Computed values

Task: estimate the MACE-MPA-0 (machine-learned potential) result for SnCdCu2O4 (No. 164) (+0.5% biaxial strain in the (10-10) plane).
Answer: volume 15.0 Å³/atom

Task: estimate the DFT-PBE result for L12 MnPt3 (No. 221).
Answer: density of states within about 0.2 eV of the Fermi level 0.802 states/eV per atom, spin polarisation near the Fermi level 22.36 % and largest spin moment on one atom 3.773 μB
In the lab, MnPt3 (Pm-3m) shows an ordered moment of 3.72 μB (for Mn, Mn site, incompletely ordered alloy, polarized neutron diffraction).

Task: estimate the MACE-MPA-0 (machine-learned potential) result for AlSc2N3 (No. 164) (remark: without LO-TO splitting).
Answer: top optical phonon 683 cm-1

Q: What does GFN1-xTB (tight binding) give for B2NP (No. 160) (-1% biaxial strain in the (0001) plane)?
A: The volume is 8.8 Å³/atom.

Q: What does MACE-MPA-0 (machine-learned potential) give for Ta2Au2P3Cl3 (No. 38)?
A: The shear modulus (Hill average) is 22.04 GPa and the Young's modulus (Hill average) is 58.68 GPa.

Q: What does vdW-DF-cx give for In3Lu (No. 221)?
A: The lowest optical phonon at the zone centre (negative if imaginary) is 88.11 cm⁻¹.

Q: What does DFT-PBEsol give for cadmium oxide (No. 166) (on the lattice of MnO)?
A: The highest zone-centre vibration of the computed cell is 579.6 cm⁻¹.

Task: estimate the DFT-PBEsol result for HfTi2TaSi8 (Pm) (at 4 GPa).
Answer: density of states within about 0.4 eV of the Fermi level 0.354 states/eV per atom